Relaxed structures from a DFT study of an adlayer of atomic Cl on Al/Cu-terminated θ-CuAl2(101)

They can include metastable forms and reference structures, such as a clean host or a free molecule. Learned potentials proposed many of the starting structures, and made any amorphous part.

A slab (Al48Cl14Cu24), relaxed in rev-vdW-DF2 with the first 30 atoms held:
86
Lattice="12.0884 0 0 -3.0221 11.6434 0 0 0 22.5" pbc="T T F"
Al 3.979 2.763 6
Al 10.023 2.763 6
Al 0.957 6.644 6
Al 7.001 6.644 6
Al -2.065 10.525 6
Al 3.979 10.525 6
Cu 0 1.254 6.348
Cu 6.044 1.254 6.348
Cu 3.022 5.135 6.348
Cu 9.066 5.135 6.348
Cu 0 9.016 6.348
Cu 6.044 9.016 6.348
Al 0.957 3.626 6.696
Al 7.001 3.626 6.696
Al 3.979 7.507 6.696
Al 10.023 7.507 6.696
Al 0.957 11.388 6.696
Al 7.001 11.388 6.696
Al 2.065 1.235 7.896
Al 8.11 1.235 7.896
Al -0.957 5.116 7.896
Al 5.088 5.116 7.896
Al 2.065 8.997 7.896
Al 8.11 8.997 7.896
Cu 3.022 3.607 8.244
Cu 9.066 3.607 8.244
Cu 0 7.488 8.244
Cu 6.044 7.488 8.244
Cu 3.022 11.369 8.244
Cu 9.066 11.369 8.244
Al 5.074 2.127 8.527
Al 11.118 2.126 8.527
Al 2.025 5.932 8.585
Al 8.069 5.932 8.585
Al -1.008 9.834 8.585
Al 5.036 9.834 8.586
Al 3.92 7.506 9.686
Al 9.964 7.506 9.685
Al 0.932 11.356 9.709
Al 6.976 11.355 9.71
Al 1.017 3.505 9.865
Al 7.062 3.505 9.866
Cu 8.945 9.815 10.15
Cu 3.084 2.065 10.22
Cu 9.128 2.064 10.22
Cu -0.037 5.97 10.188
Cu 6.009 5.97 10.189
Cu 2.899 9.815 10.151
Al 3.973 4.457 10.38
Al 10.018 4.454 10.381
Al 1.037 0.447 10.475
Al 7.082 0.445 10.475
Al 0.775 8.403 10.58
Al 6.819 8.404 10.578
Al 5.206 1.913 11.467
Al 11.25 1.913 11.469
Al 2.061 5.906 11.536
Al 8.105 5.907 11.534
Al -1.332 9.782 11.834
Al 4.71 9.782 11.835
Cu 2.85 8.147 11.939
Cu 8.895 8.148 11.938
Cu 3.043 0.309 11.971
Cu 9.088 0.307 11.971
Cu -0.007 4.329 11.965
Cu 6.033 4.329 11.964
Al -1.273 6.67 12.232
Al 4.772 6.672 12.234
Al 2.608 3.092 12.465
Al 8.66 3.088 12.469
Al 0.965 9.534 13.14
Al 7.01 9.534 13.14
Cl 4.8 3.073 13.59
Cl 10.845 3.073 13.595
Cl 1.874 11.469 13.614
Cl 7.922 11.467 13.616
Cl 1.858 1.49 13.792
Cl 7.905 1.488 13.794
Cl 1.871 4.811 13.778
Cl 7.917 4.813 13.771
Cl -0.98 6.374 14.334
Cl 5.06 6.371 14.336
Cl 8.191 8.15 14.318
Cl 2.147 8.153 14.321
Cl -0.972 9.766 14.273
Cl 5.074 9.766 14.275

A slab (Al48Cl14Cu24), relaxed in rev-vdW-DF2 with the first 30 atoms held:
86
Lattice="12.0884 0 0 -3.0221 11.6434 0 0 0 22.5" pbc="T T F"
Al 3.979 2.763 6
Al 10.023 2.763 6
Al 0.957 6.644 6
Al 7.001 6.644 6
Al -2.065 10.525 6
Al 3.979 10.525 6
Cu 0 1.254 6.348
Cu 6.044 1.254 6.348
Cu 3.022 5.135 6.348
Cu 9.066 5.135 6.348
Cu 0 9.016 6.348
Cu 6.044 9.016 6.348
Al 0.957 3.626 6.696
Al 7.001 3.626 6.696
Al 3.979 7.507 6.696
Al 10.023 7.507 6.696
Al 0.957 11.388 6.696
Al 7.001 11.388 6.696
Al 2.065 1.235 7.896
Al 8.11 1.235 7.896
Al -0.957 5.116 7.896
Al 5.088 5.116 7.896
Al 2.065 8.997 7.896
Al 8.11 8.997 7.896
Cu 3.022 3.607 8.244
Cu 9.066 3.607 8.244
Cu 0 7.488 8.244
Cu 6.044 7.488 8.244
Cu 3.022 11.369 8.244
Cu 9.066 11.369 8.244
Al 5.073 2.127 8.527
Al 11.117 2.127 8.527
Al 2.025 5.933 8.585
Al 8.069 5.933 8.585
Al -1.007 9.834 8.585
Al 5.037 9.834 8.585
Al 3.919 7.508 9.686
Al 9.963 7.508 9.686
Al 0.931 11.357 9.711
Al 6.975 11.356 9.711
Al 1.016 3.507 9.864
Al 7.061 3.507 9.864
Cu 3.082 2.065 10.219
Cu 9.126 2.065 10.219
Cu -0.037 5.972 10.189
Cu 6.008 5.972 10.189
Cu 2.899 9.817 10.15
Cu 8.943 9.817 10.15
Al 3.972 4.456 10.38
Al 10.016 4.456 10.38
Al 1.035 0.448 10.476
Al 7.079 0.448 10.476
Al 0.775 8.405 10.578
Al 6.819 8.405 10.578
Al 5.203 1.914 11.468
Al 11.247 1.914 11.468
Al 2.06 5.908 11.535
Al 8.105 5.908 11.535
Al -1.334 9.785 11.833
Al 4.711 9.785 11.833
Cu 2.849 8.15 11.938
Cu 8.894 8.15 11.938
Cu 3.043 0.312 11.971
Cu 9.087 0.312 11.971
Cu -0.013 4.331 11.961
Cu 6.031 4.33 11.961
Al -1.273 6.675 12.232
Al 4.771 6.675 12.232
Al 2.612 3.088 12.468
Al 8.656 3.088 12.468
Al 0.965 9.539 13.139
Al 7.009 9.539 13.14
Cl 4.801 3.076 13.593
Cl 10.845 3.076 13.593
Cl 1.876 11.471 13.618
Cl 7.92 11.471 13.618
Cl 1.86 1.49 13.796
Cl 7.904 1.49 13.796
Cl 1.874 4.815 13.772
Cl 7.918 4.815 13.773
Cl -0.982 6.375 14.334
Cl 5.062 6.375 14.334
Cl 2.147 8.154 14.316
Cl 8.192 8.154 14.316
Cl -0.972 9.769 14.273
Cl 5.072 9.769 14.273

A slab (Al48Cl14Cu24), relaxed in rev-vdW-DF2 with the first 30 atoms held:
86
Lattice="12.0884 0 0 -3.0221 11.6434 0 0 0 22.5" pbc="T T F"
Al 3.979 2.763 6
Al 10.023 2.763 6
Al 0.957 6.644 6
Al 7.001 6.644 6
Al -2.065 10.525 6
Al 3.979 10.525 6
Cu 0 1.254 6.348
Cu 6.044 1.254 6.348
Cu 3.022 5.135 6.348
Cu 9.066 5.135 6.348
Cu 0 9.016 6.348
Cu 6.044 9.016 6.348
Al 0.957 3.626 6.696
Al 7.001 3.626 6.696
Al 3.979 7.507 6.696
Al 10.023 7.507 6.696
Al 0.957 11.388 6.696
Al 7.001 11.388 6.696
Al 2.065 1.235 7.896
Al 8.11 1.235 7.896
Al -0.957 5.116 7.896
Al 5.088 5.116 7.896
Al 2.065 8.997 7.896
Al 8.11 8.997 7.896
Cu 3.022 3.607 8.244
Cu 9.066 3.607 8.244
Cu 0 7.488 8.244
Cu 6.044 7.488 8.244
Cu 3.022 11.369 8.244
Cu 9.066 11.369 8.244
Al 5.074 2.128 8.528
Al 11.121 2.127 8.527
Al 2.024 5.93 8.584
Al 8.069 5.932 8.585
Al -1.007 9.834 8.587
Al 5.037 9.833 8.586
Al 3.917 7.505 9.684
Al 9.964 7.506 9.686
Al 0.933 11.356 9.711
Al 6.976 11.356 9.71
Al 1.017 3.506 9.867
Al 7.062 3.506 9.866
Cu 8.945 9.816 10.15
Cu 3.083 2.066 10.222
Cu 9.129 2.063 10.217
Cu -0.037 5.971 10.19
Cu 6.008 5.972 10.188
Cu 2.902 9.816 10.15
Al 3.973 4.459 10.38
Al 10.02 4.453 10.38
Al 1.036 0.448 10.475
Al 7.083 0.445 10.476
Al 0.778 8.403 10.577
Al 6.821 8.404 10.578
Al 5.209 1.912 11.466
Al 11.246 1.912 11.472
Al 2.061 5.906 11.536
Al 8.107 5.909 11.529
Al -1.333 9.784 11.833
Al 4.709 9.782 11.838
Cu 2.851 8.147 11.938
Cu 8.896 8.149 11.939
Cu 3.043 0.311 11.972
Cu 9.086 0.308 11.971
Cu -0.011 4.332 11.966
Cu 6.033 4.332 11.964
Al -1.269 6.676 12.238
Al 4.779 6.682 12.235
Al 2.623 3.095 12.474
Al 8.655 3.086 12.464
Al 0.966 9.54 13.137
Al 7.01 9.54 13.138
Cl 4.796 3.077 13.599
Cl 10.846 3.076 13.592
Cl 1.877 11.472 13.616
Cl 7.924 11.472 13.615
Cl 1.86 1.492 13.792
Cl 7.905 1.489 13.795
Cl 1.871 4.815 13.777
Cl 7.918 4.817 13.764
Cl -0.985 6.374 14.341
Cl 5.061 6.376 14.338
Cl 2.145 8.155 14.316
Cl 8.191 8.154 14.316
Cl -0.972 9.77 14.273
Cl 5.074 9.769 14.277

A slab (Al48Cl15Cu24), relaxed in rev-vdW-DF2 with the first 30 atoms held:
87
Lattice="12.0884 0 0 -3.0221 11.6434 0 0 0 22.5" pbc="T T F"
Al 3.979 2.763 6
Al 10.023 2.763 6
Al 0.957 6.644 6
Al 7.001 6.644 6
Al -2.065 10.525 6
Al 3.979 10.525 6
Cu 0 1.254 6.348
Cu 6.044 1.254 6.348
Cu 3.022 5.135 6.348
Cu 9.066 5.135 6.348
Cu 0 9.016 6.348
Cu 6.044 9.016 6.348
Al 0.957 3.626 6.696
Al 7.001 3.626 6.696
Al 3.979 7.507 6.696
Al 10.023 7.507 6.696
Al 0.957 11.388 6.696
Al 7.001 11.388 6.696
Al 2.065 1.235 7.896
Al 8.11 1.235 7.896
Al -0.957 5.116 7.896
Al 5.088 5.116 7.896
Al 2.065 8.997 7.896
Al 8.11 8.997 7.896
Cu 3.022 3.607 8.244
Cu 9.066 3.607 8.244
Cu 0 7.488 8.244
Cu 6.044 7.488 8.244
Cu 3.022 11.369 8.244
Cu 9.066 11.369 8.244
Al 1.943 5.927 8.544
Al 5.034 9.836 8.543
Al 5.087 2.095 8.579
Al 11.084 2.111 8.556
Al 8.124 5.994 8.568
Al -0.935 9.864 8.584
Al 3.964 7.498 9.621
Al 6.995 11.293 9.719
Al 7.015 3.629 9.799
Al 9.989 7.502 9.829
Al 0.992 11.338 9.839
Al 0.983 3.554 9.86
Cu 6.031 5.943 10.08
Cu 3.03 2.062 10.189
Cu 9.042 9.773 10.165
Cu 9.032 2.159 10.291
Cu -0.124 6.019 10.293
Cu 3.014 9.821 10.324
Al 1.108 0.414 10.436
Al 7.248 0.372 10.406
Al 9.925 4.49 10.415
Al 3.788 4.778 10.373
Al 0.989 8.254 10.426
Al 6.849 8.35 10.469
Al 11.287 1.867 11.414
Al 5.004 2.562 11.371
Al 8.051 5.967 11.511
Al -0.974 9.71 11.521
Al 1.864 5.937 11.727
Al 5.144 9.8 11.75
Cu 9.283 0.382 11.939
Cu -0.121 4.289 11.923
Cu 3.301 7.929 11.903
Cu 2.949 0.368 12.089
Cu 5.797 4.769 12.144
Cu 8.698 8.225 12.107
Cl 6.228 1.073 12.404
Al 2.431 3.271 12.45
Al 8.216 10.674 12.409
Al -1.503 6.522 12.535
Al 1.66 9.917 12.476
Al 8.892 2.801 12.75
Cl 5.194 6.602 13.505
Cl 11.035 2.997 13.618
Cl -1.23 8.74 13.585
Cl 1.714 1.649 13.749
Cl 4.472 3.339 13.668
Cl 7.675 4.329 13.78
Cl 1.758 5.066 13.895
Al 6.962 8.06 13.86
Cl 2.212 8.289 13.95
Cl 5.342 9.662 14.135
Cl 1.122 11.276 14.12
Cl 8.667 1.134 14.192
Cl 8.64 11.004 14.492
Cl -1.526 5.876 14.595
Cl 7.625 7.59 15.81

A slab (Al48Cl15Cu24), relaxed in rev-vdW-DF2 with the first 30 atoms held:
87
Lattice="12.0884 0 0 -3.0221 11.6434 0 0 0 22.5" pbc="T T F"
Al 3.979 2.763 6
Al 10.023 2.763 6
Al 0.957 6.644 6
Al 7.001 6.644 6
Al -2.065 10.525 6
Al 3.979 10.525 6
Cu 0 1.254 6.348
Cu 6.044 1.254 6.348
Cu 3.022 5.135 6.348
Cu 9.066 5.135 6.348
Cu 0 9.016 6.348
Cu 6.044 9.016 6.348
Al 0.957 3.626 6.696
Al 7.001 3.626 6.696
Al 3.979 7.507 6.696
Al 10.023 7.507 6.696
Al 0.957 11.388 6.696
Al 7.001 11.388 6.696
Al 2.065 1.235 7.896
Al 8.11 1.235 7.896
Al -0.957 5.116 7.896
Al 5.088 5.116 7.896
Al 2.065 8.997 7.896
Al 8.11 8.997 7.896
Cu 3.022 3.607 8.244
Cu 9.066 3.607 8.244
Cu 0 7.488 8.244
Cu 6.044 7.488 8.244
Cu 3.022 11.369 8.244
Cu 9.066 11.369 8.244
Al 1.987 5.968 8.506
Al -0.992 9.855 8.539
Al 5.008 2.073 8.629
Al 11.11 2.097 8.561
Al 8.11 6.014 8.553
Al 4.981 9.8 8.572
Al 0.983 3.574 9.732
Al 6.981 3.603 9.678
Al 3.935 7.417 9.667
Al 6.98 11.307 9.723
Al 10.012 7.539 9.77
Al 0.966 11.299 9.758
Cu 8.963 2.021 10.166
Cu -0.082 5.923 10.171
Cu 6.028 6.045 10.167
Cu 9 9.858 10.233
Cu 3.03 2.072 10.342
Al 6.943 8.5 10.349
Al 1.087 0.41 10.382
Al 9.977 4.342 10.417
Al 4.082 4.438 10.442
Cu 2.924 9.782 10.395
Al 7.106 0.399 10.466
Al 0.968 8.167 10.522
Al 11.073 1.995 11.413
Al 8.126 5.876 11.385
Al 1.982 5.628 11.485
Al -0.946 9.62 11.524
Al 5.007 9.808 11.745
Cu -0.188 4.212 11.915
Cu 6.046 4.455 11.935
Cu 3.119 7.736 11.919
Cu 3.034 0.302 11.99
Cu 9.185 0.495 12.03
Cu 8.881 8.159 12.005
Al -1.445 6.392 12.24
Al 1.497 2.449 12.387
Al 5.772 7.221 12.419
Cl 6.213 1.247 12.464
Al 4.401 2.648 12.454
Al 9.13 11.27 12.712
Al 2.255 9.973 12.862
Cl 1.538 4.511 13.631
Cl 7.532 4.244 13.69
Cl 4.34 6.373 13.829
Cl 1.505 8.105 13.815
Cl -1.873 9.558 13.813
Al 8.736 2.3 13.853
Cl 7.365 7.719 13.909
Cl 7.245 11.088 13.861
Cl 4.224 10.026 14.019
Cl 0.957 11.307 14.033
Cl 1.086 1.171 14.229
Cl -1.324 6.385 14.369
Cl 10.605 3.103 14.531
Cl 4.254 2.942 14.574
Cl 7.774 1.362 15.5

A slab (Al48Cl15Cu24), relaxed in rev-vdW-DF2 with the first 30 atoms held:
87
Lattice="12.0884 0 0 -3.0221 11.6434 0 0 0 22.5" pbc="T T F"
Al 3.979 2.763 6
Al 10.023 2.763 6
Al 0.957 6.644 6
Al 7.001 6.644 6
Al -2.065 10.525 6
Al 3.979 10.525 6
Cu 0 1.254 6.348
Cu 6.044 1.254 6.348
Cu 3.022 5.135 6.348
Cu 9.066 5.135 6.348
Cu 0 9.016 6.348
Cu 6.044 9.016 6.348
Al 0.957 3.626 6.696
Al 7.001 3.626 6.696
Al 3.979 7.507 6.696
Al 10.023 7.507 6.696
Al 0.957 11.388 6.696
Al 7.001 11.388 6.696
Al 2.065 1.235 7.896
Al 8.11 1.235 7.896
Al -0.957 5.116 7.896
Al 5.088 5.116 7.896
Al 2.065 8.997 7.896
Al 8.11 8.997 7.896
Cu 3.022 3.607 8.244
Cu 9.066 3.607 8.244
Cu 0 7.488 8.244
Cu 6.044 7.488 8.244
Cu 3.022 11.369 8.244
Cu 9.066 11.369 8.244
Al 11.089 2.105 8.543
Al 8.131 6.021 8.537
Al 5.051 2.088 8.59
Al 2.063 6.013 8.568
Al -0.972 9.836 8.6
Al 5.007 9.767 8.582
Al 6.963 11.365 9.616
Al 0.947 3.576 9.664
Al 7.001 3.591 9.74
Al 0.894 11.399 9.763
Al 4.024 7.382 9.907
Al 10.107 7.353 9.886
Cu 9.025 2.121 10.13
Cu 2.946 2.063 10.162
Cu 6.159 5.994 10.21
Cu 9.038 9.865 10.198
Cu 0.104 5.896 10.275
Cu 2.976 9.871 10.262
Al 7.039 0.581 10.436
Al 4.148 4.409 10.408
Al 0.95 8.288 10.408
Al 6.949 8.435 10.378
Al 0.688 0.744 10.482
Al 10.228 4.27 10.589
Al 8.28 5.77 11.491
Al -0.984 9.781 11.535
Al 5.116 9.933 11.636
Al 2.188 5.599 11.699
Cu 9.096 0.49 11.818
Cu 2.709 0.433 11.946
Cu 0.284 4.034 12.038
Cu 6.104 4.282 11.997
Cu 2.991 8.199 12.007
Cu 9.026 8.248 11.96
Al 10.917 2.055 12.228
Al 4.262 2.498 12.2
Al 1.587 10.432 12.326
Al 7.966 10.77 12.332
Al 5.64 7.187 12.433
Al -0.438 6.955 12.497
Cl 5.927 0.958 12.603
Cl 7.775 7.034 13.563
Cl 1.729 6.957 13.659
Cl -1.269 8.715 13.748
Cl 7.519 3.56 13.799
Cl -1.31 5.432 13.786
Cl 4.856 5.66 13.785
Cl 4.801 8.936 13.782
Al 8.531 1.524 13.927
Cl 1.496 0.77 13.963
Al 1.501 3.053 13.951
Cl 3.831 2.828 14.369
Cl 7.969 10.299 14.424
Cl 1.632 10.238 14.46
Cl 10.53 2.249 14.639
Cl 7.66 0.471 15.541
Cl 1.1 3.872 15.875

A slab (Al48Cl15Cu24), relaxed in rev-vdW-DF2 with the first 30 atoms held:
87
Lattice="12.0884 0 0 -3.0221 11.6434 0 0 0 22.5" pbc="T T F"
Al 3.979 2.763 6
Al 10.023 2.763 6
Al 0.957 6.644 6
Al 7.001 6.644 6
Al -2.065 10.525 6
Al 3.979 10.525 6
Cu 0 1.254 6.348
Cu 6.044 1.254 6.348
Cu 3.022 5.135 6.348
Cu 9.066 5.135 6.348
Cu 0 9.016 6.348
Cu 6.044 9.016 6.348
Al 0.957 3.626 6.696
Al 7.001 3.626 6.696
Al 3.979 7.507 6.696
Al 10.023 7.507 6.696
Al 0.957 11.388 6.696
Al 7.001 11.388 6.696
Al 2.065 1.235 7.896
Al 8.11 1.235 7.896
Al -0.957 5.116 7.896
Al 5.088 5.116 7.896
Al 2.065 8.997 7.896
Al 8.11 8.997 7.896
Cu 3.022 3.607 8.244
Cu 9.066 3.607 8.244
Cu 0 7.488 8.244
Cu 6.044 7.488 8.244
Cu 3.022 11.369 8.244
Cu 9.066 11.369 8.244
Al 5.042 2.108 8.493
Al 11.067 2.078 8.527
Al 1.993 5.971 8.525
Al 8.014 5.962 8.554
Al -0.952 9.881 8.607
Al 5.103 9.859 8.586
Al 9.998 7.474 9.606
Al 3.944 7.473 9.689
Al 0.905 3.607 9.786
Al 6.975 3.615 9.816
Al 0.988 11.407 9.793
Al 7.087 11.373 9.9
Cu -0.064 5.968 10.197
Cu 3.006 9.895 10.193
Al 7.261 0.427 10.347
Cu 2.956 2.172 10.321
Cu 5.993 5.983 10.276
Cu 9.077 9.881 10.286
Al 1.126 0.451 10.36
Cu 9.037 2.19 10.364
Al 3.825 4.548 10.401
Al 1.034 8.341 10.426
Al 7.11 8.276 10.415
Al 9.843 4.594 10.47
Al 5.22 2.083 11.221
Al 11.301 2.031 11.335
Al 1.998 5.905 11.559
Al 5.215 9.766 11.568
Al 7.956 5.753 11.838
Cu 9.271 8.079 11.808
Al -0.881 9.8 11.759
Cu 3.2 8.324 11.923
Cu 3.045 0.414 11.985
Cu -0.237 4.384 12.002
Cu 5.642 4.401 12.049
Cu 9.057 0.425 12.06
Al -0.581 7.119 12.352
Al 1.938 10.544 12.431
Al 5.337 7.147 12.458
Al 8.52 10.597 12.637
Al 2.965 2.817 12.915
Al 9.015 2.881 12.906
Cl 5.904 1.002 13.111
Cl 11.8 1.087 13.437
Cl 2.752 6.743 13.501
Cl 8.666 6.938 13.636
Cl 1.27 3.92 13.733
Cl 7.321 4.076 13.696
Cl 6.88 9.895 13.893
Cl 10.414 4.131 14.028
Cl -1.849 9.921 13.998
Cl 4.39 3.976 14.097
Cl 2.853 1.028 14.243
Cl 8.731 1.194 14.321
Cl 1.998 9.821 14.45
Cl -0.227 7.075 14.458
Cl 5.654 7.044 14.587

A slab (Al48Cl16Cu24), relaxed in rev-vdW-DF2 with the first 30 atoms held:
88
Lattice="12.0884 0 0 -3.0221 11.6434 0 0 0 22.5" pbc="T T F"
Al 3.979 2.763 6
Al 10.023 2.763 6
Al 0.957 6.644 6
Al 7.001 6.644 6
Al -2.065 10.525 6
Al 3.979 10.525 6
Cu 0 1.254 6.348
Cu 6.044 1.254 6.348
Cu 3.022 5.135 6.348
Cu 9.066 5.135 6.348
Cu 0 9.016 6.348
Cu 6.044 9.016 6.348
Al 0.957 3.626 6.696
Al 7.001 3.626 6.696
Al 3.979 7.507 6.696
Al 10.023 7.507 6.696
Al 0.957 11.388 6.696
Al 7.001 11.388 6.696
Al 2.065 1.235 7.896
Al 8.11 1.235 7.896
Al -0.957 5.116 7.896
Al 5.088 5.116 7.896
Al 2.065 8.997 7.896
Al 8.11 8.997 7.896
Cu 3.022 3.607 8.244
Cu 9.066 3.607 8.244
Cu 0 7.488 8.244
Cu 6.044 7.488 8.244
Cu 3.022 11.369 8.244
Cu 9.066 11.369 8.244
Al -0.997 9.884 8.51
Al 5.046 9.884 8.511
Al 5.039 2.1 8.559
Al 11.083 2.101 8.559
Al 2.082 5.973 8.575
Al 8.127 5.973 8.576
Al 0.957 3.576 9.758
Al 7.001 3.577 9.758
Al 4.027 7.476 9.831
Al 10.072 7.476 9.832
Al 0.914 11.322 9.809
Al 6.958 11.321 9.808
Cu 0.012 5.959 10.112
Cu 6.056 5.958 10.111
Cu 3.033 2.062 10.264
Cu 9.077 2.061 10.264
Cu 3.066 9.952 10.304
Cu 9.11 9.952 10.304
Al 0.786 0.738 10.408
Al 6.83 0.737 10.409
Al 1.254 8.136 10.373
Al 7.298 8.136 10.373
Al 4.119 4.424 10.457
Al 10.163 4.424 10.457
Al -0.711 9.573 11.342
Al 5.334 9.572 11.341
Al 5.007 1.966 11.786
Al 11.053 1.967 11.785
Al 2.298 5.931 11.812
Al 8.343 5.931 11.815
Cu 2.641 0.349 11.979
Cu 8.687 0.347 11.979
Cu 0.285 4.588 11.983
Cu 6.329 4.588 11.984
Cu 3.072 8.241 12.037
Cu 9.116 8.242 12.036
Al 2.354 3.227 12.364
Al 8.398 3.225 12.364
Al 3.11 10.664 12.864
Al 9.155 10.665 12.867
Cl -0.245 8.675 13.507
Cl 5.799 8.675 13.507
Cl 4.409 0.238 13.571
Cl 10.454 0.238 13.571
Cl -0.237 3.069 13.591
Cl 5.806 3.068 13.592
Al -0.073 6.404 13.635
Al 5.973 6.403 13.637
Cl 3.813 5.99 13.929
Cl 9.856 5.99 13.93
Cl 1.458 0.137 14.138
Cl 7.5 0.139 14.136
Cl 2.719 8.974 14.253
Cl 8.765 8.973 14.253
Cl 2.787 3.041 14.458
Cl 8.834 3.037 14.456
Cl 0.79 6.115 15.546
Cl 6.834 6.117 15.55

A slab (Al48Cl16Cu24), relaxed in rev-vdW-DF2 with the first 30 atoms held:
88
Lattice="12.0884 0 0 -3.0221 11.6434 0 0 0 22.5" pbc="T T F"
Al 3.979 2.763 6
Al 10.023 2.763 6
Al 0.957 6.644 6
Al 7.001 6.644 6
Al -2.065 10.525 6
Al 3.979 10.525 6
Cu 0 1.254 6.348
Cu 6.044 1.254 6.348
Cu 3.022 5.135 6.348
Cu 9.066 5.135 6.348
Cu 0 9.016 6.348
Cu 6.044 9.016 6.348
Al 0.957 3.626 6.696
Al 7.001 3.626 6.696
Al 3.979 7.507 6.696
Al 10.023 7.507 6.696
Al 0.957 11.388 6.696
Al 7.001 11.388 6.696
Al 2.065 1.235 7.896
Al 8.11 1.235 7.896
Al -0.957 5.116 7.896
Al 5.088 5.116 7.896
Al 2.065 8.997 7.896
Al 8.11 8.997 7.896
Cu 3.022 3.607 8.244
Cu 9.066 3.607 8.244
Cu 0 7.488 8.244
Cu 6.044 7.488 8.244
Cu 3.022 11.369 8.244
Cu 9.066 11.369 8.244
Al 5.03 2.083 8.501
Al 11.074 2.083 8.501
Al 2 5.981 8.546
Al 8.044 5.981 8.546
Al -0.947 9.875 8.584
Al 5.098 9.875 8.584
Al 3.974 7.482 9.654
Al 10.018 7.482 9.653
Al 0.904 3.6 9.777
Al 6.948 3.6 9.777
Al 1.019 11.355 9.854
Al 7.063 11.354 9.854
Cu -0.024 5.96 10.22
Cu 6.02 5.96 10.22
Cu 2.977 2.183 10.3
Cu 9.021 2.183 10.299
Cu 3.023 9.885 10.264
Cu 9.068 9.884 10.264
Al 1.192 0.418 10.358
Al 7.236 0.419 10.358
Al 3.771 4.606 10.419
Al 9.815 4.606 10.419
Al 1.001 8.339 10.446
Al 7.045 8.339 10.446
Al 5.25 2.031 11.254
Al 11.294 2.031 11.254
Al -0.863 9.829 11.74
Al 5.181 9.829 11.739
Al 1.901 5.722 11.808
Al 7.945 5.721 11.809
Cu 3.162 8.139 11.835
Cu 9.206 8.139 11.836
Cu 3.116 0.446 11.99
Cu 9.16 0.446 11.99
Cu -0.402 4.376 12
Cu 5.642 4.375 12
Al -0.649 7.119 12.344
Al 5.395 7.119 12.344
Al 2.284 10.562 12.646
Al 8.328 10.561 12.646
Al 2.991 2.869 12.855
Al 9.035 2.869 12.855
Cl -0.257 1.1 13.309
Cl 5.788 1.101 13.309
Cl 1.268 4.021 13.647
Cl 7.312 4.021 13.648
Cl 2.621 6.872 13.597
Cl 8.665 6.872 13.597
Cl -1.842 9.934 13.835
Cl 4.202 9.934 13.834
Cl 4.358 4.057 14.073
Cl 10.402 4.057 14.072
Cl 2.73 1.136 14.213
Cl 8.775 1.136 14.214
Cl 1.159 9.848 14.325
Cl 7.203 9.848 14.326
Cl -0.376 6.974 14.465
Cl 5.668 6.974 14.465

A slab (Al48Cl16Cu24), relaxed in rev-vdW-DF2 with the first 30 atoms held:
88
Lattice="12.0884 0 0 -3.0221 11.6434 0 0 0 22.5" pbc="T T F"
Al 3.979 2.763 6
Al 10.023 2.763 6
Al 0.957 6.644 6
Al 7.001 6.644 6
Al -2.065 10.525 6
Al 3.979 10.525 6
Cu 0 1.254 6.348
Cu 6.044 1.254 6.348
Cu 3.022 5.135 6.348
Cu 9.066 5.135 6.348
Cu 0 9.016 6.348
Cu 6.044 9.016 6.348
Al 0.957 3.626 6.696
Al 7.001 3.626 6.696
Al 3.979 7.507 6.696
Al 10.023 7.507 6.696
Al 0.957 11.388 6.696
Al 7.001 11.388 6.696
Al 2.065 1.235 7.896
Al 8.11 1.235 7.896
Al -0.957 5.116 7.896
Al 5.088 5.116 7.896
Al 2.065 8.997 7.896
Al 8.11 8.997 7.896
Cu 3.022 3.607 8.244
Cu 9.066 3.607 8.244
Cu 0 7.488 8.244
Cu 6.044 7.488 8.244
Cu 3.022 11.369 8.244
Cu 9.066 11.369 8.244
Al 5.033 2.083 8.502
Al 11.077 2.083 8.504
Al 1.996 5.975 8.545
Al 8.041 5.975 8.544
Al -0.943 9.881 8.58
Al 5.102 9.88 8.58
Al 3.969 7.473 9.632
Al 10.012 7.473 9.632
Al 0.901 3.603 9.775
Al 6.947 3.603 9.775
Al 1.022 11.343 9.874
Al 7.068 11.343 9.876
Cu -0.026 5.968 10.225
Cu 6.019 5.967 10.223
Cu 3.034 9.855 10.229
Cu 9.079 9.855 10.229
Cu 2.989 2.192 10.288
Cu 9.034 2.192 10.289
Al 1.237 0.347 10.39
Al 7.286 0.343 10.389
Al 3.784 4.6 10.417
Al 9.829 4.6 10.417
Al 1.004 8.335 10.447
Al 7.049 8.335 10.447
Al 5.286 1.988 11.257
Al 11.33 1.988 11.263
Al 1.927 5.771 11.776
Al 7.973 5.774 11.773
Cu 3.259 8.172 11.83
Cu 9.305 8.174 11.83
Cu 3.102 0.499 11.993
Cu 9.147 0.5 11.995
Cu -0.377 4.357 11.987
Cu 5.668 4.356 11.985
Al -0.693 9.808 12.106
Al 5.351 9.808 12.103
Al -0.654 7.054 12.379
Al 5.391 7.054 12.375
Al 2.495 10.694 12.53
Al 8.542 10.696 12.531
Al 3.011 2.918 12.835
Al 9.053 2.917 12.838
Cl -0.268 1.158 13.402
Cl 5.778 1.158 13.395
Cl 1.29 4.063 13.644
Cl 7.334 4.065 13.643
Cl 2.65 6.909 13.586
Cl 8.697 6.909 13.585
Cl 1.015 9.835 13.92
Cl 7.058 9.836 13.917
Cl 4.377 4.091 14.071
Cl 10.421 4.091 14.072
Cl -1.979 9.987 14.075
Cl 4.065 9.986 14.072
Cl 2.733 1.187 14.222
Cl 8.774 1.187 14.225
Cl -0.344 6.991 14.513
Cl 5.701 6.993 14.509
